Computed values

monoclinic MgCu$_3$Al$_9$ (C2/m) / r2SCAN / colour parameter L*: 92 / CIELAB a* (+ red, − green): 0.00 / CIELAB b*: -1 / CIELAB chroma: 1
tetragonal CaCoZn$_2$Ga (P4/mmm) / r2SCAN / wavelength at the reflectance minimum: 480 nm / reflectance R(λ$_{dip}$): 47 %
monoclinic Sc$_4$SnBiTe$_2$ (P2/m) / r2SCAN+rVV10 / Fermi-level DOS including spin-orbit effects: 0.31 per eV per atom
monoclinic La$_2$Ni$_7$Al$_3$ (P2/m) / r2SCAN / width of the photon-energy range with hyperbolic dispersion: 0.00 eV / ⟨ε$_2$^inter⟩ (800–2500 nm): 44